Simulation summary

C [Fd-3m], Ga on C's site, in the growth that favours it most, with chemical potentials relative to the elements of 0 eV for Ga and 0.12 eV for C by r2SCAN with HSE06 band edges (remark: not converged with the cell's size; not checked against measurements) -> formation energy in the 0 charge state with the Fermi level at the valence band maximum 8.74 eV, formation energy in the -1 charge state with the Fermi level at the valence band maximum 10.05 eV, defect formation enthalpy with the Fermi energy at midgap 7.40 eV
4H-silicon carbide [P6_3mc], La_Si, on the 2a site with 4 C neighbours at a mean 1.88 Å, in the growth that favours it most, with chemical potentials relative to the elements of -1.03 eV for La and -0.58 eV for Si by r2SCAN with HSE06 band edges (remark: not converged with the cell's size; not checked against measurements) -> formation energy in the +2 charge state with the Fermi level at the valence band maximum 5.24 eV, formation energy in the +1 charge state with the Fermi level at the valence band maximum 5.57 eV, formation energy in the 0 charge state with the Fermi level at the valence band maximum 6.32 eV, formation energy in the -1 charge state with the Fermi level at the valence band maximum 7.62 eV, defect formation enthalpy with the Fermi energy at midgap 6.05 eV
rhombohedral antimony telluride [R-3m], As_Sb, in the growth that favours it most, with chemical potentials relative to the elements of 0 eV for As and -0.31 eV for Sb by r2SCAN+rVV10 with HSE06 band edges (remark: an unsure finite-size correction; not checked against measurements) -> formation energy in the 0 charge state with the Fermi level at the valence band maximum 0.13 eV, defect formation enthalpy with the Fermi energy at midgap 0.13 eV
α-Ga2O3 [R-3c], P on Ga's site, in the growth that favours it most, with chemical potentials relative to the elements of -0.71 eV for P and -0.34 eV for Ga by r2SCAN with HSE06 band edges (remark: not checked against measurements) -> formation energy in the +2 charge state with the Fermi level at the valence band maximum -4.32 eV, formation energy in the 0 charge state with the Fermi level at the valence band maximum 4.28 eV, defect formation enthalpy with the Fermi energy at midgap 0.32 eV
rutile magnesium fluoride, Fe_Mg, in the growth that favours it most, with chemical potentials relative to the elements of 0 eV for Fe and -4.35 eV for Mg by r2SCAN with HSE06 band edges (remark: not checked against measurements) -> formation energy in the +1 charge state with the Fermi level at the valence band maximum -4.33 eV, formation energy in the 0 charge state with the Fermi level at the valence band maximum 0.10 eV, formation energy in the -1 charge state with the Fermi level at the valence band maximum 9.00 eV, defect formation enthalpy with the Fermi energy at midgap 0.10 eV
cubic aluminum antimonide, Zr_Al, in the growth that favours it most, with chemical potentials relative to the elements of -1.57 eV for Zr and -0.27 eV for Al by r2SCAN+rVV10 with HSE06 band edges (remark: not checked against measurements) -> formation energy in the +1 charge state with the Fermi level at the valence band maximum 1.64 eV, formation energy in the 0 charge state with the Fermi level at the valence band maximum 2.59 eV, formation energy in the -1 charge state with the Fermi level at the valence band maximum 3.89 eV, formation energy in the -2 charge state with the Fermi level at the valence band maximum 5.71 eV, formation energy in the -3 charge state with the Fermi level at the valence band maximum 8.07 eV, defect formation enthalpy with the Fermi energy at midgap 2.52 eV
cubic indium phosphide [F-43m], Bi_P, in the growth that favours it most, with chemical potentials relative to the elements of -0.08 eV for Bi and -0.71 eV for P by r2SCAN+rVV10 with HSE06 band edges (remark: not checked against measurements) -> formation energy in the 0 charge state with the Fermi level at the valence band maximum 0.62 eV, formation energy in the -1 charge state with the Fermi level at the valence band maximum 3.03 eV, defect formation enthalpy with the Fermi energy at midgap 0.62 eV
monoclinic zirconia, Mn_i, in the growth that favours it most, with chemical potentials relative to the elements of 0 eV for Mn by r2SCAN with HSE06 band edges (remark: a lower state may be missing; not converged with the cell's size; an unsure finite-size correction; not checked against measurements) -> formation energy in the +5 charge state with the Fermi level at the valence band maximum -7.72 eV